Simulation summary

With rMS-RPBEl, we obtain for Ga$_4$SrBaO$_8$ in P$\bar{3}$1m (remark: doubtful) a hole mass (harmonic mean over directions) of 3.251 m_e.
Calculations on AuMgBa$_2$ in Amm2 with mBEEF yield a density of states within about 0.2 eV of the Fermi level of 0.748 states/eV per atom and a mean Fermi velocity of 3.519 10⁵ m/s.
Calculations on MgSiSe$_3$ in R$\bar{3}$ with HSE06 yield a theoretical band gap of 1.56 eV.
With MEAM (force field), we obtain for Ni$_2$Co$_2$FeMn$_3$ in C222 a transverse speed of sound in a polycrystal of 2.736 km/s and an elastic Debye temperature of 404.5 K.
With PBEsol, we obtain for SrSWO$_6$ in P3 an elastic constant C13 of 34.19 GPa, an elastic constant C33 of 51.50 GPa, an elastic constant C44 of 30.54 GPa, a Poisson's ratio (Hill average) of 0.320, a longitudinal speed of sound in a polycrystal of 3.841 km/s and a transverse speed of sound in a polycrystal of 1.977 km/s.
With r2SCAN, we obtain for AlAg$_2$BSe$_4$ in I$\bar{4}$ a mean electron mass of 0.16 m_e.
With AM05, we obtain for Mg5ZnTe3Se3 in R3 a volume of 29.1 Å³/atom.
With rev-vdW-DF2, we obtain for Rb$_2$PdBr$_4$ (rubidium tetrabromopalladate) in I4/mmm a volume of 36.4 Å³/atom.
With r2SCAN, we obtain for ZnCsSb in P6$_3$/mmc a theoretical smallest direct gap of 0.845 eV.
Calculations on Ir4NiSi2 in R-3m (+4.5% biaxial strain in the (0001) plane) with r2SCAN yield a strain normal to the (0001) plane of -3.126 %.
Calculations on SbAlO$_2$S in P4mm with PBEsol yield a lowest optical phonon at the zone centre (negative if imaginary) of 56.79 cm⁻¹, a mean electronic relative permittivity of 8.028, a long-wavelength refractive index (mean over directions) of 2.833 and a birefringence (extraordinary less ordinary index) of -0.696.
With r2SCAN, we obtain for Bi$_3$CaSr in C2/c a volume of 34.1 Å³/atom.
Calculations on InTl$_2$KBr$_4$ in P2/m with LDA (remark: doubtful: it includes the strain energy of another functional's geometry) yield an energy of formation of -1.22 eV/atom.
Calculations on In$_4$CuP$_4$Se in R3m with r2SCAN yield a density of 4.889 g/cm³, a mean distance to the nearest neighbour of 2.477 Å, a lattice constant a of 4.139 Å, a lattice constant c of 49.84 Å and a mean distance from the Cu site to its 4 nearest neighbours of 2.411 Å.
Calculations on K2NaH2F in Cm (-1.2% biaxial strain in the (001) plane) with r2SCAN yield a volume of 18.1 Å³/atom.
Calculations on SnTi$_3$C in Pm$\bar{3}$m with GAM (remark: without LO-TO splitting) yield a top optical phonon of 595 cm-1.
With PBEsol, we obtain for Li2CdSiTe4 in I-42m (remark: doubtful) a hole mass (harmonic mean over directions) of 0.372 m_e.
Calculations on SnAu$_2$BaTe$_4$ in I222 with PBEsol yield a volume of 32.8 Å³/atom.
With PBEsol, we obtain for InNaCs$_2$H$_6$ in Fm$\bar{3}$m a static permittivity of 10.2.
Calculations on ZnHg$_2$Pb$_3$S$_6$ in P3m1 with HISS+SOC yield a volume of 28.7 Å³/atom.
With rVV10, we obtain for C15 Rh$_2$La a theoretical band gap of 0.00 eV. When it is measured, the band gap is 0 eV (a metal, no gap).
Calculations on Al$_2$AgO$_3$Cl in Cm with HSE06 yield a bulk modulus of 68 GPa.
Calculations on In$_5$NP$_3$As in Imm2 (-3% uniaxial strain along [100]) with SevenNet-l3i5 (machine-learned potential) (remark: without LO-TO splitting) yield a top optical phonon of 398 cm-1.
With PET-MAD-S 1.6 (machine-learned potential), we obtain for Ti2PtCuAl4 in Amm2 (remark: without LO-TO splitting) a top optical phonon of 426 cm-1.